{"compound": "ordered Cd0.5Mg0.5Te(11-20) surface", "space_group": "No. 156", "system": "6.9 Å film", "method": "DFT (LDA)", "calculated smallest valence-to-conduction band gap at the same k-point [eV]": 2.292}
{"compound": "vacancy-ordered double perovskite rubidium hexachlorostannate(111) surface", "system": "17.5 Å film", "method": "DFT-PBEsol", "EA [eV]": 4.30}
{"compound": "beta1-NiZn(110) surface", "system": "7.5 Å film", "method": "DFT-PBEsol", "E_surf [J/m²]": 1.93}
{"compound": "palladium silicide", "space_group": "No. 157", "system": "neutral silicon vacancy (site 1 of 2), 27-atom cell", "method": "DFT (LDA)", "density of states N(E) averaged over approximately E_F ± 0.4 eV [states/eV per atom]": 0.339}
{"compound": "chalcopyrite MgSnAs2", "space_group": "I-42d", "system": "(110) surface, 6.5 Å film", "method": "DFT (LDA)", "calculated smallest valence-to-conduction band gap at the same k-point [eV]": 0.545}
{"compound": "beta-gallium(III) nitride", "system": "neutral gallium vacancy, 32-atom cell, Ga-rich", "method": "DFT-PBE", "E_form [eV]": 6.89}
{"compound": "TaWS3Se", "space_group": "P3m1", "system": "As substituting for S (site 2 of 3), 1 in 12", "method": "rev-vdW-DF2", "remark": "doubtful", "density of states N(E) averaged over approximately E_F ± 0.4 eV [states/eV per atom]": 0.469}
{"compound": "cesium hexachlorogermanate(111) surface", "space_group": "No. 225", "system": "5.7 Å film", "method": "HSE06@PBE", "EA [eV]": 3.72}
{"compound": "Al2 Ga2 Sr1", "space_group": "No. 12", "method": "DFT-PBEsol", "shortest interatomic contact [angstrom]": 2.556}
{"compound": "Ge1 Ni1 Pd1 Si1", "space_group": "No. 25", "system": "copper substitutional on nickel, 25% Cu", "method": "DFT-PBEsol", "a [angstrom]": 3.319, "cell parameter along the c axis [angstrom]": 4.967, "average nearest-neighbor distance at the 10-coordinate dopant site [angstrom]": 2.643, "relative change in mean atomic volume [%]": 1.264}
{"compound": "β-tin silicon(001) surface", "system": "7.2 Å film", "method": "DFT-r2SCAN", "remark": "doubtful", "density of states N(E) averaged over approximately E_F ± 0.2 eV [states/eV per atom]": 0.366}
{"compound": "magnesium metavanadate", "space_group": "No. 38", "system": "phosphorus substitutional on oxygen (1-fold site), 1 in 24", "method": "DFT (LDA)", "total magnetic moment per cell [μ_B]": 1.007, "largest single-site spin moment (m_max) [μ_B]": 0.797}